First-principles data

Q: What does r²SCAN with a full core hole give for an O atom (neighbours In at 2.15 Å (which has 6 O), In at 2.15 Å (5 O), Zn at 2.19 Å (4 O), In at 2.20 Å (5 O)) in a-In-Zn-O (cation ratio In:Zn = 1:1) (undefected host, quenched structure no. 6, broadening width 1 eV, energies corrected to reproduce the experimental peak in ZnO) (remark: such values missed their lab check; a learned potential made the glass)?
A: The X-ray absorption onset E_onset at the O K edge (0.25 Mb criterion) is 531.02 eV, the O K-edge XAS centroid (528–548 eV) is 538.08 eV, the E_peak (O K-edge XAS, peak 1 of 2) is 532.9 eV and the photon energy of O K-edge absorption peak 2 of 2 is 538.3 eV.

Q: What does HISS give for F_O in amorphous In-Ga-Zn-O (In:Ga:Zn = 2:1:1) (site: O, original bonds: O–Ga 1.83 Å, O–Ga 1.84 Å, O–Zn 2.03 Å) (remark: a learned potential made the glass; not checked against measurements; one site in one model)?
A: The Fermi level, counted upwards from the conduction band minimum, at which the ion takes two electrons and parts into a neutral O vacancy and a distant ion (charge +1) is 0.35 eV.

Q: What does PBE0-D3(BJ)/SMD//B3LYP-D4 give for ClO⁻-mediated Si–H bond oxidation of the Si model cluster Si(SiH3)(OH)2–H in water (multistep oxidation in 1 M etchant with 3 extra explicit solvent waters) (remark: this method missed its lab check; the change with temperature is unreliable; only the oxidant's O transfer was searched, and its Cl transfer may be much faster)?
A: The log10 of the per-bond transition state theory rate in s⁻¹ at 80 °C in 1 M etchant is 3.2.

Q: What does r²SCAN+rVV10//rev-vdW-DF2 give for CH on θ-CuAl2(101), Al/Cu termination (remark: the same calculation in rev-vdW-DF2 missed its lab check)?
A: The formation energy relative to CH4(g) and H2(g) is 1.73 eV.

Task: estimate the r²SCAN+rVV10//rev-vdW-DF2 result for the bond-breaking step N2H4* → NH2NH* + hydrogen adatom on iridium (111) with a preadsorbed PF3 density of 2.9 nm⁻² (A = 1.03 nm²) (remark: not checked against measurements).
Answer: reaction energy with each species adsorbed separately -0.29 eV

Q: What does HSE06 on r²SCAN geometries give for an O atom (bonded to 2 In and 1 Ga; 3.09 Å from the defect) at an O vacancy (charge +2; the missing O was bonded to 2 In and 2 Ga; nearest metals Ga at 2.4 Å, In at 2.5 Å, Ga at 2.6 Å, In at 2.9 Å and In at 3.6 Å) in amorphous In-Ga-Zn oxide (In:Ga:Zn = 2:3:1) (remark: such values missed their lab check; a learned potential made the glass)?
A: The ¹⁷O NMR quadrupolar coupling parameter C_Q is 4.79 MHz.

Task: estimate the RPBE on rescaled rev-vdW-DF2 geometries result for the N adsorbate on a ferromagnetic Ni(111) slab (2.1 N/nm², most stable site) (remark: the same calculation in rev-vdW-DF2 missed its lab check on pure metals).
Answer: ΔE_N = E(N*) + (3/2) E(H2, gas) − E(*) − E(NH3, gas) 0.95 eV

Q: What does LAK with a full core hole on r²SCAN geometries give for a random O atom in InGaZnO4 (amorphous, quench rate = 270 K/ps) (no defects) (remark: such values missed their lab check; a learned potential made the glass)?
A: The ⟨E_onset⟩ of the O K edge (mean of 7 sites coordinated to 1 In + 1 Ga + 2 Zn, σ_abs = 0.25 Mb, broadening 1 eV, aligned to exp. ZnO peak) is 532.20 eV, the onset energy of oxygen K-shell absorption (0.25 Mb crossing, 1 eV spectral broadening, calibrated with the measured ZnO peak, average of the 5 atoms with bonds to 1 In and 3 Zn) is 531.74 eV, the center of gravity of the O K-edge absorption from 528 to 548 eV (mean of 64 sites, 1 eV broadening, energy scale calibrated to the measured ZnO peak) is 538.45 eV, the normalized first moment of the O K-edge XAS over 528–548 eV (1 eV broadening, energy axis aligned to the experimental ZnO peak, lowest of 64 sites) is 537.90 eV and the highest O K-edge XAS centroid among 64 sites (528–548 eV window, 1 eV broadening, aligned to the experimental peak of ZnO) is 538.95 eV.

Q: What does r²SCAN give for Ga on Si's site next to interstitial C in 4H-SiC [P63mc] (in its lowest form at each charge) (remark: its two charges lie on unlike sites or axes; not checked against measurements)?
A: The (0/1+) level relative to the valence band maximum is 1.20 eV, the ∂(ε(+1/0) − E_VBM)/∂P is 0 meV/GPa and the ∂(E_CBM − ε(+1/0))/∂P is 3 meV/GPa.

Q: What does TASK on r²SCAN geometries give for zinc-blende SiC (3C, F-43m) with 6.25% Mg substitution on the C sublattice (3.0×10²¹ dopants/cm³) (neutral dopants in a periodic supercell, lattice constants fixed at the undoped r2SCAN values, 3m site symmetry, without SOC) (remark: not checked against measurements; another form is close in energy, and other methods may prefer it)?
A: The shift on doping of the fourth-lowest level into which the valence band edge splits is 1.995 eV and the spectral weight of the fourth-lowest level into which the valence band edge splits is 8 %.

Q: What does rev-vdW-DF2 give for Ru(CO)4(ads) → Ru(CO)3(ads) + CO(ads) on O-covered Ru(0001), initial O coverage 5.9 atoms nm⁻² (A = 1.02 nm²) (remark: the layer rearranges into a higher form than its reference, and a lower one may exist)?
A: The d(Ru–O) at the transition state for the bond being cleaved is 2.97 Å, the imaginary frequency of the transition state (magnitude, rigid slab) is 47 cm-1, the transition-state net Bader charge of the adsorbate is -0.54 e and the zero-point energy contribution to the forward activation barrier is -0.03 eV.

Q: What does r²SCAN give for an O atom (bonded to 3 In and 1 Ga; 3.02 Å from the defect) at an O vacancy holding one H (charge -1; as H on metal; the missing O was bonded to 3 In and 1 Ga; nearest metals In at 2.1 Å, In at 2.2 Å, Ga at 2.5 Å, In at 2.7 Å and In at 3.6 Å) in a-In-Ga-O (cation ratio In:Ga = 3:1) (remark: not checked against measurements; a learned potential made the glass; it may ionize in a larger cell; metals trap two of the electrons, and in HSE06 such forms are almost never as stable as charge +1; without the cell's charged background, about 0.2 eV higher per unit of positive charge; with the core hole its sign may differ)?
A: The initial-state O 1s core-level shift (CLS) from the mean O binding energy in the defect-free film is 0.48 eV and the O 1s binding energy shift in the initial-state approximation, relative to the same atom without the defect is -0.09 eV.